rev-vdW-DF2 predicts that a neutral Ge-on-Te antisite (GeTe) (next to 6 Ge) in ScGe₂SbTe₅ (P3m1, No. 156) (supercell size: 36 atoms) has a computed largest gap near EF of 0.352 eV and a computed HOMO-LUMO gap of 0.000 eV.

LDA predicts that the xenotime yttrium(III) phosphate(110) surface (I4₁/amd, No. 141) (t_film = 7.3 Å) has a surface energy per unit area of 1.21 J/m2.

revPBE+D3(BJ) gives a two-dimensional (2D) nanosheet of antimony oxysulfide (P4/nmm, No. 129) (number of layers: 1) an E_vac − E_CBM of 4.09 eV.

MACE-MPA-0 (machine-learned potential) gives the (11-20) surface of MnPdTe2 (P-3m1) (6.2 Å film) a surface energy per unit area of 0.35 J/m2.